1. a-In–Ga–Zn–O with cation ratio In:Ga:Zn = 1:3:6, O atom (bonded to 1 Ga and 2 Zn; 3.16 Å from the defect) at an O vacancy (charge 0; the missing O was bonded to 1 In, 2 Ga and 1 Zn; nearest metals Ga at 1.7 Å, Ga at 1.7 Å, Zn at 1.8 Å, In at 2.7 Å and Ga at 3.2 Å): LAK on r²SCAN geometries (remark: such values missed their lab check; a learned potential made the glass) ¹⁷O C_Q 5.08 MHz
2. amorphous form of InGaZnO4, O atom (bonded to 1 In and 2 Ga; 3.68 Å from the defect) at interstitial H (charge +1; as a hydroxyl; nearest metals Ga at 2.6 Å, In at 2.6 Å, Zn at 2.6 Å, Zn at 2.9 Å and Ga at 3.2 Å): LAK on r²SCAN geometries (remark: such values missed their lab check; a learned potential made the glass; includes a lasting rearrangement of the glass) ¹⁷O C_Q 4.88 MHz
3. amorphous In-Ga-Zn oxide (In:Ga:Zn = 5:1:3), O atom (bonded to 3 In at 2.11 to 2.16 Å), defect-free, quenched sample 2: r²SCAN with semicore states (remark: such values missed their lab check; a learned potential made the glass) ¹⁷O C_Q 3.90 MHz
4. amorphous form of Ga2O3, O atom (bonded to 3 Ga at 1.83 to 2.05 Å), defect-free, quenched sample 3: r2SCAN (remark: such values missed their lab check; a learned potential made the glass; the sign means little, as η is near 1) ¹⁷O C_Q -2.54 MHz, asymmetry parameter of the nuclear quadrupole interaction 0.95
5. amorphous In-Ga-Zn oxide (In:Ga:Zn = 5:1:6), O atom (bonded to 2 In and 2 Zn; 3.10 Å from the defect) at interstitial H (charge -1; as a hydroxyl; nearest metals Zn at 2.4 Å, Zn at 2.5 Å, In at 2.7 Å, Zn at 2.9 Å and Zn at 3.3 Å): LAK on r²SCAN geometries (remark: such values missed their lab check; a learned potential made the glass; it may ionize in a larger cell; metals trap two of the electrons, and in HSE06 such forms are almost never as stable as charge +1; the sign means little, as η is near 1) ¹⁷O C_Q -0.88 MHz
6. a-In–Ga–Zn–O with cation ratio In:Ga:Zn = 2:1:3, O atom (bonded to 3 In and 1 Zn; 3.18 Å from the defect) at interstitial H (charge -1; as H on metal; nearest metals Zn at 1.6 Å, Zn at 1.9 Å, Zn at 2.1 Å, Zn at 2.3 Å and Zn at 3.0 Å): HSE06 on r²SCAN geometries (remark: such values missed their lab check; a learned potential made the glass; usually not the lowest form at this charge) ¹⁷O C_Q 3.38 MHz
7. amorphous In-Ga-Zn oxide (In:Ga:Zn = 10:1:1), O atom (bonded to 3 In; 3.03 Å from the defect) at an O vacancy holding one H (charge -1; as H on metal; the missing O was bonded to 3 In and 1 Zn; nearest metals In at 1.7 Å, In at 2.0 Å, In at 2.3 Å, In at 3.5 Å and In at 3.9 Å): LAK on r²SCAN geometries (remark: such values missed their lab check; a learned potential made the glass; it may ionize in a larger cell; metals trap two of the electrons, and in HSE06 such forms are almost never as stable as charge +1) ¹⁷O C_Q 2.59 MHz
8. amorphous In-Zn oxide (In:Zn = 1:3), O atom (bonded to 2 In and 2 Zn; 3.19 Å from the defect) at an O vacancy holding one H (charge -1; as H on metal; the missing O was bonded to 1 In and 3 Zn; nearest metals Zn at 1.5 Å, Zn at 2.0 Å, Zn at 2.1 Å, In at 2.1 Å and In at 3.5 Å): LAK on r²SCAN geometries (remark: such values missed their lab check; a learned potential made the glass; it may ionize in a larger cell; metals trap two of the electrons, and in HSE06 such forms are almost never as stable as charge +1) ¹⁷O C_Q 2.77 MHz
9. amorphous In-Ga oxide (In:Ga = 1:1), O atom (bonded to 3 In and 1 Ga; 2.71 Å from the defect) at interstitial H (charge -1; as a hydroxyl; nearest metals In at 2.4 Å, In at 2.5 Å, Ga at 2.8 Å, In at 2.9 Å and In at 3.0 Å): LAK on r²SCAN geometries (remark: such values missed their lab check; a learned potential made the glass; it may ionize in a larger cell; metals trap two of the electrons, and in HSE06 such forms are almost never as stable as charge +1; includes a lasting rearrangement of the glass; the sign means little, as η is near 1) ¹⁷O C_Q 2.89 MHz
10. a-In–Ga–Zn–O with cation ratio In:Ga:Zn = 3:1:1, O atom (neighbours Ga at 1.80 Å (which has 4 O), In at 2.06 Å (4 O), Zn at 2.06 Å (5 O); 3.22 Å from the defect) at an O vacancy (charge 0; the missing O was bonded to 3 In and 1 Ga; nearest metals Ga at 1.6 Å, In at 1.8 Å, In at 2.4 Å, In at 2.7 Å and In at 3.4 Å): HSE06 on r²SCAN geometries (remark: such values missed their lab check; a learned potential made the glass) ¹⁷O C_Q 5.19 MHz, asymmetry parameter of the nuclear quadrupole interaction 0.66
11. indium gallium oxide (amorphous, 3 In per 1 Ga), O atom (bonded to 3 In and 1 Ga at 1.88 to 2.25 Å), defect-free, quenched sample 3: r2SCAN (remark: such values missed their lab check; a learned potential made the glass) ¹⁷O C_Q 1.35 MHz, asymmetry parameter of the nuclear quadrupole interaction 0.48
12. a-In–Ga–Zn–O with cation ratio In:Ga:Zn = 2:1:1, O atom (bonded to 3 In and 1 Ga at 1.91 to 2.40 Å), defect-free, quenched sample 1: LAK on r²SCAN geometries (remark: such values missed their lab check; a learned potential made the glass) ¹⁷O C_Q 2.78 MHz